According to r²SCAN ΔSCF on r²SCAN+rVV10 geometries, a surface Rh atom (bonded to 9 Rh, and to N of the adsorbate; 0.1 Å above the adsorbate-free surface's top heavy atom; one of 2 alike) beside intact adsorbed N2H4 on pristine Rh(111) (surface concentration Γ = 1.01 nm⁻²) has a core-level Rh 3d5/2 binding energy (from the Fermi level, calibrated to one measured line) of 307.17 eV, a core-level Rh 3d5/2 binding-energy shift (relative to the substrate's own line) of -0.05 eV, an initial-state part of the Rh 3d5/2 shift (relative to the substrate's own line) of -0.20 eV and a final-state (screening) part of the Rh 3d5/2 shift (relative to the substrate's own line) of 0.15 eV.
At the r²SCAN+rVV10 level, the reaction SiCl3* → SiCl2* + Cl* (decomposition of an adsorbed fragment; the group's Cl moves to a surface Si atom that is two bonds from its site, and its Si atom bonds to a surface Ge atom that is two bonds from its site) at the two atoms of one dimer (Si-SiCl3 and Si-Cl) on otherwise clean Si₀.₅Ge₀.₅(001)-(2×1) coherently strained to Si (−2.0% strain) (2.36 nm² supercell) (remark: one random arrangement of the alloy; the reference surface relaxed to a lower form) shows a zero-point correction to the activation barrier of -0.02 eV.
According to LC-ωPBE-D3(BJ)/SMD//B3LYP-D4, the aqueous cleavage of the B-O bond of BF2-OSi(OH)3 (a cluster model of borosilicate glass) by HF with H3O⁺ (3 further explicit waters, etchant at 1 mol/L, its parts already together, associative path) (remark: this method missed its lab check; no saddle was found, so a constrained structure stands in for it) has a Gibbs energy of the third transition state relative to the separated reactants (B-O breaks, 25 °C) of 43.9 kJ/mol.
At the transition-state theory on r²SCAN+rVV10 level, the reaction Ru(chd)(CO)3 → Ru(chd)(CO)2* + CO* (Ru(chd)(CO)3 = tricarbonyl(1,3-cyclohexadiene)ruthenium) at a full inhibitor layer of pyridine (bound by pyridine → C5H4N* + ½ H2; 4.5 per nm²) on pristine TiN(100) (surface cell area 1.78 nm², p = 10 Pa) (remark: not checked against measurements; a higher saddle may lie on the way; from a constrained structure, not a true saddle; its electronic state is in doubt; with estimated vibrations) shows a Arrhenius activation energy of the reaction from the adsorbed state (250 °C) of 2.14 eV, a log10 of the prefactor of the reaction from the adsorbed state in s⁻¹ (250 °C) of 11.3, a log10 of the rate constant of the reaction from the adsorbed state in s⁻¹ (250 °C) of -9.3 and a log10 of the forward rate per site in s⁻¹, ignoring the reverse reaction (250 °C) of -19.0.
At the HSE06 ΔSCF on r²SCAN+rVV10 geometries level, a C atom (in CH3O3S; bonded to 3 H and S) of reacted MeSO3H (split into CH3O3S (on Si) and H (on N)) on amorphous Si3N4 with 4.3 NH2 and 4.3 NH per nm² (coverage 0.86 per nm²) (remark: not checked against measurements; one small patch, and a learned potential made the glass; the surface is metastable, as it has a lower form; other products may be lower) shows a core-level C 1s binding-energy shift (relative to C bonded to 3 H and S in gaseous MeSO3H) of -1.42 eV.
At the r²SCAN level, Si-site B impurity at the basal 30° Shockley partial dislocation with C core in SiC (carborundum) in P6₃mc (4H polytype, Burgers vector 1/3⟨1-100⟩, line along ⟨11-20⟩, glide plane (0001), core structure: glide set, with its core atoms paired along the line, one defect per 12.3 Å of line) shows a distance from B to its nearest atom (in the bulk, charge -1) of 1.76 Å and a Löwdin charge of B (in the bulk, charge -1) of 0.10 e.
At the optB88-vdW//rev-vdW-DF2 level, CHCOH/Cu(111) (remark: the same calculation in rev-vdW-DF2 missed its lab check on binding energies) shows a harmonic free energy of adsorption at 10 Pa (200 °C) of -0.50 eV, a harmonic free energy of adsorption at 10 Pa (300 °C) of -0.23 eV and a harmonic free energy of adsorption at 10 Pa (400 °C) of 0.04 eV.
At the transition-state theory on rev-vdW-DF2//r²SCAN+rVV10 level, the reaction O-[C5H13O2Si]* + Hf(NMe2)4 → O-Hf(NMe2)3* + [C5H13O2Si]NMe2 (Hf(NMe2)4 = tetrakis(dimethylamido)hafnium) at a full inhibitor layer of trimethoxy(propyl)silane (bound by Si(nPr)(OMe)3 + H* → SiC5H13O2* + CH4O; 2.0 per nm²) on amorphous TiO2 with 4.1 OH per nm² (1.46 nm² cell, gas at 10 Pa) (remark: not checked against measurements; from a constrained structure, not a true saddle; one patch of a glass that a learned potential made; with estimated vibrations) shows a log10 of the rate constant of the reaction from the adsorbed state in s⁻¹ (250 °C) of -0.7.
According to transition-state theory on r²SCAN+rVV10, MoO2Cl2 adsorbed on a full inhibitor layer of aniline (bound by aniline + OH* → C6H6N* + H2O; 3.9 per nm²), less one molecule per cell, on amorphous Ta₂O₅ with 4.7×10¹⁴ OH/cm² (surface cell area 1.27 nm²) (remark: not checked against measurements; one patch of a glass that a learned potential made; the slab has a lower form; with estimated vibrations) has a Arrhenius activation energy of molecular desorption (400 °C) of 0.63 eV, a log10 of the prefactor of molecular desorption in s⁻¹ (400 °C) of 17.7, a log10 of the rate constant of molecular desorption in s⁻¹ (250 °C) of 11.6 and a log10 of the rate constant of molecular desorption in s⁻¹ (400 °C) of 13.0.
At the HSE06 on r²SCAN geometries level, an O atom (bonded to 2 In and 2 Zn at 1.91 to 2.17 Å) in amorphous InZnO_x (In/Zn = 2/1) (defect-free quenched configuration #1) (remark: such values missed their lab check; a learned potential made the glass) shows a quadrupole coupling C_Q of ¹⁷O of -1.51 MHz.
At the transition-state theory on rev-vdW-DF2//r²SCAN+rVV10 level, the reaction Hf(NMe2)4 → Hf(NMe2)3* + NMe2* (Hf(NMe2)4 = tetrakis(dimethylamido)hafnium) at a full inhibitor layer of acetylacetone (enol) (bound by Hacac → C5H7O2* + ½ H2; 3.3 per nm²), less one molecule per cell, on bare Mo(110) surface (surface cell area 1.54 nm², p = 10 Pa) (remark: not checked against measurements; an unconfirmed saddle; the product can fall back, so it assumes a further step that takes 1 s; with estimated vibrations) shows a log10 of the net rate per site in s⁻¹, ignoring competing reactions (150 °C) of -14.7, a log10 of the net rate per site in s⁻¹, ignoring competing reactions (250 °C) of -13.2 and a log10 of the net rate per site in s⁻¹, ignoring competing reactions (350 °C) of -13.6.
At the r²SCAN+rVV10 level, C₂H₅ on the (101) face of low-cristobalite SiO₂ bearing 4.9 single silanol groups per nm² (molecularly adsorbed at 0.61 per nm²) (remark: this method missed its lab check) shows an adsorption energy (negative if bound) of -0.38 eV.
According to r²SCAN + Boltzmann transport with a constant relaxation time, Ti₃AuH₃ in Pm3̄n (at the r2SCAN equilibrium geometry) (remark: this method missed its lab check on Hall coefficients for a constant mean free path) has an ordinary weak-field Hall coefficient at 295 K (negative if electron-like) of 7.43 ×10⁻¹⁰ m³/C.
At the CCSD(T)//ωB97X-D3(BJ) level, the gas-phase dissociative electron attachment e⁻ + tBuCHO → (CH3)3CCO⁻ + H (parent molecule: 2,2-dimethylpropanal) (remark: not checked against measurements) shows a thermochemical threshold energy at 0 K of 3.27 eV.
According to r²SCAN ΔSCF on r²SCAN+rVV10 geometries, a Cl atom (in ClMoO2; bonded to Mo) of the adsorbed product of the step N-H* + MoO2Cl2 → N-MoO2Cl* + HCl on (101̄0) surface of AlN with one NH₂ group bound to each outermost aluminum atom and one hydrogen atom to each outermost nitrogen atom (surface concentration Γ = 1.08 nm⁻²) (remark: not checked against measurements; the product may have lower forms) has a core-level Cl 2p3/2 binding-energy shift (relative to Cl bonded to Mo in gaseous MoO2Cl2) of -3.96 eV, an initial-state part of the Cl 2p3/2 shift (relative to Cl bonded to Mo in gaseous MoO2Cl2) of -2.79 eV and a final-state (screening) part of the Cl 2p3/2 shift (relative to Cl bonded to Mo in gaseous MoO2Cl2) of -1.17 eV.
At the B3LYP-D4/C-PCM level, the second transition state in the aqueous cleavage of the Si-P bond of SiH2(OH)-PH2 (a cluster model of phosphorus-doped silicon) by OH⁻ (3 further explicit waters, etchant at 1 mol/L, associative path; at this point: Si-P breaks) shows a Si-P distance (bond to the leaving group) of 2.964 Å and a magnitude of the imaginary frequency of 96 cm-1.
According to HSE06 on r²SCAN geometries, an In atom (neighbours O at 2.04, 2.05, 2.23, 2.28, 2.40 and 2.48 Å; nearest metal Ga at 3.27 Å; 5.2 Å from the defect) at an O vacancy (charge +1; the missing O was bonded to 1 In and 2 Ga; nearest metals In at 2.0 Å, Ga at 2.0 Å, Ga at 3.1 Å, Ga at 3.1 Å and Ga at 3.5 Å) in amorphous InGaO_x (In/Ga = 1/5) (remark: not checked against measurements; a learned potential made the glass; this method's Ga and In couplings were 30 to 70% too small in two measured radicals; the isotropic part lacks core polarization; this form is never the stable one in HSE06) has an isotropic ¹¹⁵In hyperfine coupling of 69.1 MHz, a principal ¹¹⁵In hyperfine value (smallest in size) of 67.1 MHz, a principal ¹¹⁵In hyperfine value (middle in size) of 67.4 MHz and a principal ¹¹⁵In hyperfine value (largest in size) of 72.9 MHz.
According to r²SCAN, a gold interstitial defect in monoclinic hafnium dioxide (spin-polarized, total moment 1 μB at charge state +2 and 0 μB at charge state +1) (remark: one charge is never the lowest (negative U); such energies were too low in their lab check) has a vertical emission energy if radiative (electron capture at charge +2) of 1.53 eV.
According to r²SCAN, Ag on the Al sublattice at the Σ5 (210)[001] symmetric tilt GB of Cu3Au-type Al₃Sc (X_Al substitutional at the GB, distance to GB plane 1.9 Å, one X atom per 1.12 nm²) (remark: not checked against measurements) has a segregation energy from a substitutional site in bulk Al3Sc (negative if bound) of -0.27 eV.
According to ωB97M-V//ωB97X-D3(BJ), the gas-phase ligand exchange Rh(CH2CHCHCH2)Cp + Al(CH3)3 → Rh(CH2CHCHCH2)(CH3) + Al(CH3)2Cp has a Eckart tunneling factor at the highest transition state (100 °C) of 1, a Eckart tunneling factor at the highest transition state (200 °C) of 1, a Eckart tunneling factor at the highest transition state (300 °C) of 1 and a Eckart tunneling factor at the highest transition state (400 °C) of 1.
At the rev-vdW-DF2 in Quantum ESPRESSO on VASP's geometries level, a bilayer of WSSe (S-W-Se from the bottom) on WSe2 midway between AbA BaB and AbA CbC stacking (sites lettered from the bottom, anions in capitals, strained to a common lattice) (remark: not checked against measurements; sensitive to the choice of valence shells) shows an energy relative to AbA BaB stacking of 21.22 meV per unit cell.
At the r²SCAN+rVV10 on rescaled rev-vdW-DF2 geometries level, P in place of one Ir atom 0.8 Å below the Si-terminated IrSi(011) surface (axes b < a < c, P relaxes off the site) (remark: the same calculation in rev-vdW-DF2 missed its lab check on pure metals; metastable, as the impurity lies lower away from the site; reference state: a whole plane shifted sideways, so it may depend on the slab's size) shows a segregation energy (from the like site 3.5 Å deep, negative if this site is favored) of -0.89 eV.
At the HSE06 on r²SCAN+rVV10 geometries level, tetragonal (P42/nmc) HfO2 with Nd on 12.5% of the cation sites and compensating vacancies on 3.12% of the O sites (stress-free, one quasi-random Hf28Nd4O62 cell) (remark: not checked against measurements; the tetragonal cell is distorted, and is tetragonal only on average; 4f levels left out) shows a calculated band gap (counting any defect levels) of 5.80 eV.
According to harmonic transition-state theory on r²SCAN+rVV10//rev-vdW-DF2, the decomposition of adsorbed SiHOCH(CH₂N(CH₃)₂)(CH₃) to adsorbed SiOCH(CH₂N(CH₃)₂)(CH₃) and an adsorbed hydrogen atom on the silicon-terminated (111) surface of NiSi₂ (remark: the same calculation in rev-vdW-DF2 missed its lab check on barriers) has a log10 of the forward rate constant in s⁻¹ (200 °C) of 10.6, a log10 of the forward rate constant in s⁻¹ (300 °C) of 11.1, a log10 of the forward rate constant in s⁻¹ (400 °C) of 11.4 and a log10 of the backward rate constant in s⁻¹ (300 °C, per site at unit coverages) of 10.0.